crystal & space group & case & theory & remark & result \\
\hline
NbPt5Pd2 & I4/mmm & Ta substituting for Nb, 1 in 5 & optB86b-vdW & doubtful: it includes the strain energy of another functional's geometry & ΔE$_{sub}$ -0.4 eV \\
InGa4Sb5 & I-4 & (100) surface, 14.7 Å film & HISS+SOC & - & calculated energy band gap 1.1 eV \\
Rb$_2$PdF$_5$ & P4/mmm, No. 123 & Br replacing F ($\mathrm{Br_{F}}$) (6-fold site), substitution level 1/20 & TM & doubtful: it includes the strain energy of another functional's geometry & ΔE$_{sub}$ 2.4 eV \\
Y6As2Sb3Bi & P-1 & - & DFT (PBEsol) & - & D(E) averaged from about 0.4 eV below to about 0.4 eV above E$_F$ 0.168 states/eV per atom \\
Hf$_6$Zr$_2$N & Fm$\bar{3}$m, No. 225 & - & HSE06 hybrid DFT & - & D(E) averaged from about 0.4 eV below to about 0.4 eV above E$_F$ 0.781 states/eV per atom \\
Pb4SSe3 & Imm2 & neutral Pb-on-Se antisite (site 2 of 2), 32-atom cell & HSE06 hybrid DFT & doubtful & net spin magnetic moment per cell 0.250 μ_B; highest spin moment of any atom 0.060 μ_B \\
Cd$_3$ZnSe$_2$Te$_2$ & Pmm2, No. 25 & neutral Cd on the Zn site ($\mathrm{Cd_{Zn}}$), relative to the pure elements, supercell of 32 atoms & r2SCAN meta-GGA & - & defect formation energy 0.0 eV \\
Ca$_2$Ir$_2$InSn$_3$ & Cm, No. 8 & neutral Sn on the Ca site ($\mathrm{Sn_{Ca}}$) (next to 2 In, 3 Ir and 8 Sn), 32 atoms per supercell & HSE12 & - & D(E) averaged from about 0.4 eV below to about 0.4 eV above E$_F$ 0.278 states/eV per atom \\
CaMgAl$_4$ & F$\bar{4}$3m, No. 216 & Y replacing Ca ($\mathrm{Y_{Ca}}$), substitution level 1/8 & HSE06 hybrid DFT & doubtful: it includes the strain energy of another functional's geometry & ΔE$_{sub}$ -0.9 eV \\
yuanjiangite (AuSn) & - & - & r²SCAN+D3(BJ)-ATM & - & D(E) averaged from about 0.4 eV below to about 0.4 eV above E$_F$ 0.315 states/eV per atom \\
KScSe2 & R3m & (11-20) surface, 9.8 Å film & r2SCAN meta-GGA & - & surface energy γ 0.6 J/m² \\
(100) BaGaAlTe$_4$ surface & P4/nbm, No. 125 & 8.4 Å slab & DFT (PBEsol) & - & surface energy γ 0.2 J/m² \\